Calculated properties

formula	system	functional	remark	result
single Au atom adsorbed on a suspended 2H-MoTe₂ monolayer	-	r2SCAN+rVV10	a further charge may be stable	thermodynamically stable charge state with the Fermi level at mid-gap 0.00 e
gaseous Si3H8⁻	doublet, anion of: trisilane	ωB97X-D3(BJ)	the ion is at best metastable	vibrational zero-point energy 1.702 eV